Calculated properties

NbV4B6 in Cmmm, Ta substituting for vanadium (Ta(V)) (site 2 of 2), site fraction 1/16 / optB88-vdW / DOS within ~0.4 eV of E_F 0.359 states/eV per atom
Ni6In2BiSb in P-6m2, neutral Ni-site vacancy (V(Ni)) (next to 2 In, 6 Ni and 3 Sb), supercell size: 30 atoms / MS0 / DOS within ~0.4 eV of E_F 0.559 states/eV per atom
Zr3Ag in Pm-3n, Pd substituting for Ag (Pd(Ag)), x_Pd = 25% / vdW-DF2 / DOS within ~0.4 eV of E_F 1.295 states/eV per atom
Ag2TcI6 in R-3, neutral Ag-site vacancy (V(Ag)), supercell size: 36 atoms / r2SCAN+SOC / DOS within ~0.4 eV of E_F 0.849 states/eV per atom
VW2B2 in P4/mbm / HSE / DOS within ~0.4 eV of E_F 0.323 states/eV per atom
Ta2MoCN2 in Pm / EV93 / DOS within ~0.4 eV of E_F 0.199 states/eV per atom
Hf2Pt9Sb in P4/mmm / GGA-PBEsol / DOS within ~0.4 eV of E_F 0.406 states/eV per atom
Ba6GaSb2 in P31m, neutral H interstitial defect (H(i)), supercell size: 27 atoms / optPBE-vdW / DOS within ~0.4 eV of E_F 0.832 states/eV per atom
Ta3NiS6 in P6_322 / LDA / DOS within ~0.4 eV of E_F 0.566 states/eV per atom / spin polarisation in the vicinity of the Fermi level -3.41 % / largest local spin magnetic moment μ_spin 0.542 Bohr magnetons
ordered TaW0.5Mo0.5N2 in P2/m / HISS / DOS within ~0.4 eV of E_F 0.294 states/eV per atom
InSb-IV in Cmcm, Li substituting for In (Li(In)) (site 1 of 2), site fraction 1/12 / r²SCAN / DOS within ~0.4 eV of E_F 0.329 states/eV per atom
MgNi6Ga8 in R-3 / HSE / DOS within ~0.4 eV of E_F 0.237 states/eV per atom
Ba3Sr2Ca in Cmmm, neutral Ba-on-Sr antisite, 24-atom cell / rMS-RPBEl / DOS within ~0.4 eV of E_F 1.477 states/eV per atom
L12 Fe3Ge, Mn substituting for Fe (Mn(Fe)), site fraction 1/24 / GGA-PBEsol / DOS within ~0.4 eV of E_F 0.887 states/eV per atom / spin polarisation in the vicinity of the Fermi level -48.35 % / net magnetic moment of the simulation cell (spin only) 50.5 Bohr magnetons / largest local spin magnetic moment μ_spin 2.243 Bohr magnetons
Pd7SnP2Te2 in I4/mmm, S substituting for P (S(P)), x_S = 25% / r2SCAN+SOC / DOS within ~0.4 eV of E_F 0.418 states/eV per atom
Ag7Cu in I4/mmm, neutral Cu-site vacancy (V(Cu)), supercell size: 32 atoms / r²SCAN / DOS within ~0.4 eV of E_F 0.266 states/eV per atom
rock-salt NpP, Hf substituting for Np (Hf(Np)), site fraction 1/16 / r²SCAN / DOS within ~0.4 eV of E_F 0.962 states/eV per atom / spin polarisation in the vicinity of the Fermi level 62.96 % / net magnetic moment of the simulation cell (spin only) 54.08 Bohr magnetons / largest local spin magnetic moment μ_spin 3.593 Bohr magnetons
Zr8Sn2C4SbAs in Imm2 / r²SCAN / DOS within ~0.4 eV of E_F 0.384 states/eV per atom / ΔE_mix vs. P-6m2 Zr4SnC2Sb and P-6m2 Zr4SnC2As 18.94 meV/atom
ScPdCu in Cmcm / BEEF-vdW / DOS within ~0.4 eV of E_F 0.653 states/eV per atom
Hf2Nb2S5Te3 in Pm, As substituting for Te (site 3 of 3), 1 in 6 / HISS / DOS within ~0.4 eV of E_F 0.321 states/eV per atom
Ti5Ru6Al in Immm, neutral H interstitial defect (H(i)), supercell size: 24 atoms / GGA-PBEsol / DOS within ~0.4 eV of E_F 0.271 states/eV per atom
α-TiAu, In substituting for Ti (In(Ti)), site fraction 1/16 / HSE / DOS within ~0.4 eV of E_F 0.417 states/eV per atom
Sn3Ge3Si in Cm / r²SCAN / DOS within ~0.4 eV of E_F 0.046 states/eV per atom
MgYCu4 in F-43m / GGA-PBEsol / DOS within ~0.4 eV of E_F 0.457 states/eV per atom
Ba2F5 in Ibam, Cl substituting for F (site 2 of 3), 10% Cl / HSE / DOS within ~0.4 eV of E_F 0.214 states/eV per atom
Zr3Ge in P1, neutral Zr self-interstitial (Zr(i)), supercell size: 32 atoms / TASK / DOS within ~0.4 eV of E_F 0.755 states/eV per atom
TaIr in Pmma, In substituting for Ta (In(Ta)) (site 1 of 2), site fraction 1/12 / HSE / DOS within ~0.4 eV of E_F 0.570 states/eV per atom
Mg4BC in P3m1 / r²SCAN / DOS within ~0.4 eV of E_F 0.267 states/eV per atom / polycrystalline shear modulus in the Voigt-Reuss-Hill approximation 47.57 GPa / polycrystalline Young's modulus (Hill) 118.6 GPa / Voigt-Reuss-Hill Poisson ratio ν_VRH 0.246 / polycrystalline longitudinal elastic wave velocity v_l 7.908 km s⁻¹ / shear sound speed (polycrystalline) 4.589 km s⁻¹
L12 Pt3Ag in Pm-3m, Zn substituting for Pt (Zn(Pt)), site fraction 1/24 / r2SCAN-L / DOS within ~0.4 eV of E_F 0.840 states/eV per atom
Nb2Mn3Pt in R-3m / LDA / DOS within ~0.4 eV of E_F 1.171 states/eV per atom
YbIr2 in Fd-3m / GGA-PBEsol / DOS within ~0.4 eV of E_F 0.873 states/eV per atom
Ca2Pt4AgGa3 in P-4m2, neutral Ga-site vacancy (V(Ga)) (8-fold site), supercell size: 30 atoms / GGA-PBEsol / DOS within ~0.4 eV of E_F 0.333 states/eV per atom